DFT results

Pt-Ti-Al compound PtTi4Al5 (P4/m), +2.4% strain along the [001] axis, no transverse cell relaxation
functional: SevenNet-l3i5 (machine-learned potential)
remark: doubtful: it relaxed to a cell whose proportions differ from the given one's by over 8%
energy relative to the unstrained cell: 4.783 meV/atom
uniaxial stress, positive in tension: 3.776 GPa

barium strontium rhodium selenide (Ba2SrRhSe6) (Fm-3m)
functional: DFT (LDA)
remark: doubtful: it includes the strain energy of another functional's geometry
formation energy: -1.0 eV/atom

SiGe (P-4m2)
functional: DFT-r2SCAN
calculated smallest direct gap: 0.693 eV

Rh-Co-Pt compound Rh21CoPt2 (Immm)
functional: DFT-r2SCAN
calculated band gap: 0.0 eV

indium tin sulfide (In2SnS5) (P1)
functional: DFT-HSE06
lattice constant a: 6.381 Å
lattice constant b: 6.529 Å
lattice constant c: 6.849 Å
density: 3.458 g/cm³
mean distance to the nearest neighbour: 2.391 Å

TiRuRhAl (F-43m), +1.2% biaxial strain in the (110) plane
functional: DFT-HSE06
energy relative to the unstrained cell: 5.045 meV/atom
mean in-plane stress, positive in tension: 5.460 GPa

ZnSc2CSn (P4/mmm)
functional: MACE-MPA-0 (machine-learned potential)
lowest optical phonon at the zone centre (negative if imaginary): 29.89 cm⁻¹

Fe-Co-Ni compound Fe2CoNi8 (C2/m)
functional: PBEsol+DMFT
largest lasting moment of a d shell in the paramagnet: 2.346 μB
largest instantaneous moment of a d shell: 2.642 μB

MoRuCo (P63/mmc), +2.25% uniaxial strain along [1-100], other dimensions held
functional: DFT-r2SCAN
density of states within about 0.2 eV of the Fermi level: 0.605 states/eV per atom
energy relative to the unstrained cell: 9.859 meV/atom
uniaxial stress, positive in tension: 10.97 GPa

TaPt2Ni (I4/mmm)
functional: BEEF-vdW
formation energy: -0.6 eV/atom

Ca3Sb2P (P-62m)
functional: MACE-MPA-0 (machine-learned potential)
elastic constant C44: 20.05 GPa
Poisson's ratio (Hill average): 0.280
longitudinal speed of sound in a polycrystal: 4.255 km/s
transverse speed of sound in a polycrystal: 2.351 km/s
elastic Debye temperature: 251.7 K

NaBa2Sr2B3N6 (Fmmm)
functional: LMBJ
calculated smallest direct gap: 3.761 eV